Compound	Symmetry	Case	Method	Remark	Surface formation energy [J m⁻²]
WTiSiC3	P3m1, no. 156	(11-20)-oriented surface, 4.7 Å thick	PBEsol	-	2.1
Ti4GaC2S	P-6m2, no. 187	(11-20)-oriented surface, 6.2 Å thick	LDA	doubtful: it includes the strain energy of another functional's geometry	2.7
Li5NBr2	Immm, no. 71	(0 1 0)-oriented surface, 12.0 Å thick	HISS	doubtful: it includes the strain energy of another functional's geometry	0.4
perovskite manganese titanate	-	(1 0 0)-oriented surface, 10.6 Å thick	PET-OMat-S (machine-learned potential)	not the ground state	0.8